First-principles data

r2SCAN gives the dilute point defect Nb_Ta in Ta5N6 in P63/mcm, hexagonal (remark: with a chemical potential of -1.7 eV for the replaced atom) an enthalpy of solution from the pure element of -1.77 eV.